| formula | symmetry | method | result |
|---|---|---|---|
| Zr2NiAs | P21/m | r2SCAN | principal component of the electric field gradient at the nickel site -3.37 ×10²¹ V/m²; Ni-site field-gradient asymmetry parameter 0.29; Ni quadrupolar coupling constant CQ (absolute value) 13.2 MHz; frequency of the uppermost Ni NQR line 6.70 MHz; principal component of the electric field gradient at the arsenic site -1.70 ×10²¹ V/m²; As-site field-gradient asymmetry parameter 0.93 |
| orthorhombic La2HfO5 | Pnma, #62 | r2SCAN + spin-orbit coupling | spin-splitting energy ΔE (VB) 0.00 meV; spin-splitting parameter α of the valence band 0.00 eV Å; spin splitting of the conduction band 0.00 meV; conduction band spin splitting parameter αc 0.00 eV Å |